Simulation summary

Zr3GaC (Cmcm) / DFT-r2SCAN / adsorption energy of N by r2SCAN -3.19 eV
LiNiAsO4 (Imma) / DFT-HSE06 / computed band gap 4.7 eV
CaYO2(O2) (Cm), (010) surface plane / DFT-r2SCAN / ionization potential 4.8 eV
BaGd2CuO5 (Pnma) / DFT-HSE06 / computed band gap 3.6 eV
Fe5Al4Si (C2/m), (113) surface plane / DFT-r2SCAN / surface energy 1.6 J/m²
Pt7CrN16 (R-3) / DFT-HSE06 / computed band gap 0.0 eV
LiBaMg11 (C2/m) / r2SCAN+rVV10 / net moment 0.0 μB per atom
L12 Mg3In / DFT-r2SCAN / shear modulus 25 GPa / Young's modulus 62 GPa
scheelite-type BaWO4 (I41/a), carriers: holes / DFT-HSE06 / hole mass in HSE06, in the lightest direction 4.70 mₑ / hole mass in HSE06, in the heaviest direction 9.23 mₑ / assured density-of-states mass of the holes in HSE06 4.21 mₑ / complexity factor of the holes in HSE06 1.1 / assured complexity factor of the holes in HSE06 1.1 / least vertical distance from the holes' band to the next, near its edge, in HSE06 0.03 eV
tetragonal TlInTe2 (I4/mcm) / DFT-HSE06 / computed least direct gap 1.21 eV / computed band gap with spin-orbit coupling 0.98 eV [lab value: band gap = 0.86 eV (indirect)]
Sr3La(CN2)2F5 (Cm) / r2SCAN+rVV10 / density 4.51 g/cm³ / energy above competing phases -12 meV/atom / cohesive energy 5.92 eV/atom
Mn2Rh (Cmcm) / r2SCAN+rVV10 / volume 14 Å³ per atom
SrCo4O8 (R-3m) / DFT-HSE06 / computed band gap 2.0 eV
FeB2O4 (C2/c), neutral point defect V_O, O-rich conditions / DFT-r2SCAN / defect formation energy 5.9 eV
ordered CuIn0.5Ga0.5Te2 (I-4) / r2SCAN+rVV10 / density 6.02 g/cm³ / energy above competing phases 4 meV/atom / cohesive energy 3.32 eV/atom
ZrGe2 (Fddd) / DFT-r2SCAN / mean energy of a set of vacancies 2.13 eV
Mg2RhGe (F-43m) / DFT-r2SCAN / net moment 0.0 μB per atom
ordered ZnTe0.8Se0.2 (P3m1) / r2SCAN+rVV10 / binding energy of a hydrogen-like donor 26.5 meV / orbital radius of a hydrogen-like donor 26.9 Å / static permittivity that screens a point charge 10.0
Nd63W (Fm-3m) / DFT-r2SCAN / energy of formation 0.1 eV per atom
SrAlSiN3 (Pmn21) / r2SCAN+rVV10 / density 4.22 g/cm³ / energy above competing phases 32 meV/atom / cohesive energy 5.65 eV/atom [lab value: SrAlSiN3 (orthorhombic, Cmc21): density = 4.145 g/cm³ (calculated from X-ray cell)]
MgGa2Se2S2 (R-3m) / HSE06+D3 / volume 22 Å³ per atom
Pd4Cu5Al (R-3m) / r2SCAN+rVV10 / energy of formation -0.3 eV per atom
Pb4(CO3)I6·H2O (P21/m), (001) surface / r2SCAN+rVV10 / semilocal ionisation energy 5.58 eV / semilocal electron affinity 3.15 eV
LiNbO3 (Pnma), (010) surface plane / DFT-r2SCAN / surface energy 0.7 J/m²
TiV2B4 (Immm), (110) surface plane / DFT-r2SCAN / surface energy 3.4 J/m²
Ho2RhGe2 (C2/m), (20-1) surface plane / DFT-r2SCAN / surface energy 1.1 J/m²
HfSnO4 (Cmmm), neutral point defect V_Hf / DFT-r2SCAN / change of the net moment by a vacancy 0.00 μB
PuGe3 (Pm-3m) / DFT-r2SCAN / largest atomic moment 4.85 μB / magnetisation 0.00 T / size of the spin polarisation at Fermi level 0.00 % / lead of parallel spins over the best other order -119 meV per magnetic atom
ordered CdSnSb1.5P0.5 (C2) / derived from HSE06, and from the study of doping limits (r2SCAN+rVV10, against HSE06's band edges) / span between the two doping limits 0.83 eV
Tl2SiSe3 (P-1) / DFT-HSE06 / computed least direct gap 2.41 eV / computed band gap with spin-orbit coupling 2.12 eV [lab value: Tl2SiSe3 (phase not stated): band gap = 2.1 eV]
pseudowollastonite-type SrSiO3, point defect Co_i / DFT-r2SCAN / binding energy of one added Co atom -4.63 eV / volume that one added Co atom takes up 5.8 Å³ / change of the cell's net moment with one Co atom added 1 μB
Cd4SeS3 (Pmn21), (230) surface / r2SCAN+rVV10 / surface energy 0.5 J/m²